First-principles data

* film of hexagonal Ru(0001) on cubic InP(110), lattice match 4: r2SCAN+rVV10 shortest distance across the interface 2.24 Å, interface dipole (ID) 0.731 eV
* zinc-blende ZnTe(100) covered by cubic CsBr(100), lattice match 2: r2SCAN+rVV10 with HSE06 band edges ΔEv (CsBr relative to ZnTe) -2.35 eV, ΔEc (CsBr relative to ZnTe) 1.19 eV
* film of bcc Li(111) on trigonal TiSe2(0001): r2SCAN+rVV10 separation work 1.79 J m⁻², shortest distance across the interface 2.36 Å, Φ(Li) − Φ(TiSe2) -2.60 eV
* film of bcc Nb(100) on orthorhombic BiVO4(010): r2SCAN+rVV10 shortest distance across the interface 2.04 Å, interface dipole (ID) -1.28 eV
* film of PbFCl-type CaHBr(001) on cubic CdS(100): r2SCAN+rVV10 separation work 0.220 J m⁻², shortest distance across the interface 3.21 Å, interface dipole (ID) -0.383 eV
* Ti3GeO8 (space group P2/m), partner: Ag(001): DFT (r2SCAN) r2SCAN work of adhesion to Ag(001) 0.41 J m⁻², r2SCAN wetting ratio with Ag(001) 0.21, interfacial energy with Ag(001) (r2SCAN) 1.29 J m⁻²
* Fm-3m Al(100) on Cmcm InBr(010): r2SCAN+rVV10 with HSE06 band edges (remark: this method failed a lab check: a barrier's change between two metals on one substrate) n-type SBH 0.906 eV, p-type SBH 0.400 eV
* film of fcc Al(100) on triclinic HfZrO4(110) [baddeleyite (110)], lattice match 4: r2SCAN+rVV10 (remark: this method failed a lab check: work of separation) separation work 1.26 J m⁻²
* film of hexagonal NbN(10-10) on wurtz-stannite Cu2ZnSiS4(010): r2SCAN+rVV10 (remark: this method failed a lab check: work of separation) separation work 0.614 J m⁻²
* MgI2/SiH bilayer: r2SCAN+rVV10 with HSE06 band edges ΔEc (MgI2 relative to SiH) 0.156 eV
* hexagonal ZnO(10-10) covered by cubic BaTe(100): r2SCAN+rVV10 with HSE06 band edges ΔEv (BaTe relative to ZnO) 1.59 eV, ΔEc (BaTe relative to ZnO) 1.11 eV
* fcc Ag(100) contact to cubic FeSi(100): r2SCAN+rVV10 with HSE06 band edges (remark: this method failed a lab check: a barrier's change between two metals on one substrate) n-type SBH 0.794 eV, p-type SBH 0.661 eV
* film of trigonal HfS2(0001) on rhombohedral Sr2NBr(10-14): r2SCAN+rVV10 separation work 0.543 J m⁻², shortest distance across the interface 2.99 Å, interface dipole (ID) 2.05 eV
* film of cubic ZrRh3(111) on trigonal SrSb2O6(11-20): r2SCAN+rVV10 shortest distance across the interface 2.02 Å, interface dipole (ID) -0.0770 eV
* cubic LaPd3(100) contact to rhombohedral NaTlO2(10-14): r2SCAN+rVV10 with HSE06 band edges (remark: this method failed a lab check: a barrier's change between two metals on one substrate) n-type SBH -0.667 eV, p-type SBH 2.49 eV
* film of orthorhombic AuSn4(001) on orthorhombic CsCuO(110): r2SCAN+rVV10 shortest distance across the interface 3.66 Å, interface dipole (ID) 2.57 eV
* film of fcc Al(111) on monoclinic Ba2Bi2O5(100): r2SCAN+rVV10 (remark: this method failed a lab check: work of separation) separation work 1.14 J m⁻²
* solid solution of titanium in aluminum at a temperature of 800 K: DFT (r2SCAN) misfit volume ΔV 0.867 Å³
* tetragonal Sr2TiO4(001) covered by chalcopyrite MgGeP2(100): r2SCAN+rVV10 with HSE06 band edges ΔEv (MgGeP2 relative to Sr2TiO4) 3.13 eV, ΔEc (MgGeP2 relative to Sr2TiO4) 1.68 eV
* fcc Cu(110) contact to cubic BeSe(110): r2SCAN+rVV10 with HSE06 band edges (remark: this method failed a lab check: a barrier's change between two metals on one substrate) n-type SBH 1.55 eV, p-type SBH 1.78 eV
* hcp Tl(10-11) contact to orthorhombic Rb2PtS2(011): r2SCAN+rVV10 with HSE06 band edges (remark: this method failed a lab check: a barrier's change between two metals on one substrate) n-type SBH 1.10 eV, p-type SBH 1.31 eV
* interface of Hg0.625Zn0.375S with Hg0.3125Cd0.6875Se on a (001) InP substrate: HSE06 with spin–orbit coupling ΔEc (Hg0.3125Cd0.6875Se relative to Hg0.625Zn0.375S) -0.0606 eV, ΔEv (Hg0.625Zn0.375S relative to Hg0.3125Cd0.6875Se) -0.284 eV, theoretical energy gap of Hg0.625Zn0.375S 1.07 eV, theoretical energy gap of Hg0.3125Cd0.6875Se 0.726 eV
* Zr5Ge3 (space group P63/mcm): DFT (r2SCAN) incompressibility 129 GPa
* film of cubic TiN(100) on chalcopyrite MgGeAs2(001): r2SCAN+rVV10 shortest distance across the interface 2.29 Å, interface dipole (ID) -2.49 eV